Calculated properties

Cs3TeSe (space group P-6, hexagonal) was studied in r2SCAN+rVV10, where its bulk modulus equals 14 GPa. Within r2SCAN, the hafnium selenide HfSe (space group P-6m2, hexagonal) is found to have a bulk modulus of 136 GPa. CuAl2-type Mn2B was studied in r2SCAN, where its bulk modulus equals 219 GPa. Within r2SCAN+U, La16Ni7VO24F16 (space group P1) is found to have a bulk modulus of 105 GPa. Within r2SCAN, the terbium indium silicide Tb6InSi2 (space group Immm, orthorhombic) is found to have a bulk modulus of 62 GPa. Within r2SCAN, MgNiW4N8 (space group P2/m) is found to have a bulk modulus of 204 GPa. Within r2SCAN, the silver cadmium oxide Ag15Cd4O20 (space group R3, rhombohedral) is found to have a bulk modulus of 136 GPa. Within r2SCAN, TiSn4Ge3O12 (space group R-3) is found to have a bulk modulus of 34 GPa.